Computed values

transition-state theory on rev-vdW-DF2//r2SCAN+rVV10 (no better than guessing on published processes) gives the initial uptake of isopropoxodimethylaluminium after the inhibitor bis(dimethylamino)dimethylsilane (100 Pa; a full layer wherever it stays) on pair of bare W(110) and, as its reference, amorphous SiO2 with 4.1 OH/nm² (gas-phase precursor at a pressure of 10 Pa) (remark: this method missed its lab check on sticking probabilities; first steps on ideal surfaces, not a film's selectivity; one patch of a glass that a learned potential made; the reference surface relaxed to a lower form; the slab has a lower form; this approach missed its lab check on selectivity; uptake on SiO2 is rough; uptake on W(110) is rough) a decadic logarithm of the uptake rate ratio r(W(110))/r(SiO2) at 150 °C of -8.6.
r2SCAN predicts that a Zn atom (bonded to 4 O; 2.49 Å from the defect) at an O vacancy holding two H (charge +2; as one H on metal and a hydroxyl; the missing O was bonded to 1 Ga and 2 Zn; nearest metals Ga at 2.1 Å, Zn at 2.2 Å, Zn at 2.5 Å, Zn at 3.3 Å and Ga at 3.9 Å) in low-density amorphous structure of InGaZnO4 at 5.53 grams per cubic centimetre (remark: such values missed their lab check; a learned potential made the glass) has a zinc-67 quadrupolar coupling C_Q of -25.7 MHz and an electric field gradient asymmetry parameter of 0.44.
transition-state theory with Eckart tunneling on ωB97M-V//ωB97X-D3(BJ) gives the gas-phase reaction Hf(CH3)2Cp2 + cyclo[OSiH2OSiH2] → Hf(OSiH2OSiH2(cyclo[CHCHCHCHCH]))(CH3)2Cp (second reactant: a molecular model of a siloxane ring of two Si; surface modeled: silica) (remark: not checked against measurements) a common logarithm of the high-pressure limiting rate coefficient in cm³ molecule⁻¹ s⁻¹ at 100 °C of -25.2, a common logarithm of the high-pressure limiting rate coefficient in cm³ molecule⁻¹ s⁻¹ at 200 °C of -23.1, a common logarithm of the high-pressure limiting rate coefficient in cm³ molecule⁻¹ s⁻¹ at 300 °C of -21.7 and a common logarithm of the high-pressure limiting rate coefficient in cm³ molecule⁻¹ s⁻¹ at 400 °C of -20.7.
HSE06 on r2SCAN+rVV10 geometries gives sphalerite-structure AlN:(Zn,Ta) with 16.7 at.% Zn and 8.33 at.% Ta relative to all cations (fully relaxed Al36Zn8Ta4N48 supercell, one special quasi-random structure) (remark: not checked against measurements) a valence band edge relative to the wurtzite VBM, with levels aligned at the anions of 0.32 eV and a CBO with respect to the wurtzite phase (anion-aligned, positive if higher than in wurtzite) of -0.80 eV.
HSE06-D3(BJ)//r2SCAN+rVV10 gives the reaction O-H* + Hf(NMe2)4 → O-Hf(NMe2)3* + HNMe2 (Hf(NMe2)4 = tetrakis(dimethylamido)hafnium) at a full inhibitor layer of ethanol (bound by EtOH + OH* → C2H5O* + H2O; 5.9 per nm²), less one molecule per cell, on amorphous HfO2 with 6.7 OH per 100 Å² of surface (1.19 nm² supercell) (remark: not checked against measurements; an unconfirmed saddle; one patch of a glass that a learned potential made) an E_TS relative to the separated reactants of 0.08 eV, an E_a from the adsorbed state of 1.02 eV and a change in transition-state energy on inhibition, inhibited minus uninhibited, most favourable site on each surface of 2.13 eV.
optB88-vdW//rev-vdW-DF2 predicts that AlCp adsorbed on Al-terminated θ-CuAl2(001) (remark: the same calculation in rev-vdW-DF2 missed its lab check) has a formation energy (against AlCp(g)) of -1.28 eV and an E_f [reference phases: Al(s), CH4(g), H2(g)] of 5.30 eV.
HSE06 ΔSCF predicts that an O atom (bonded to 1 Si at 1.64 Å and 2 Ga at 1.94 to 2.10 Å; 0.6 Å into the amorphous SiO2 from the interface at the Ga face (0001) of GaN) in a stack of GaN/SiO2 heterostructure formed on the polar surfaces of GaN (remark: atoms' shifts narrowly missed their lab check; one small model of the interface) has an O 1s chemical shift from the average binding energy in the bulk-like region of the amorphous SiO2 of -0.69 eV.
RPBE//PBE0-D3(BJ) predicts that the gas-phase reaction Ni(Me-amd)2 → Ni(Me-amd)(CH3) + CH3NCNCH3 (Me-amd: N,N'-dimethylacetamidinate) (remark: not checked against measurements; a ground state's spin is unsure) has a reaction enthalpy Δ_rH at T = 298 K of 192.4 kJ mol⁻¹.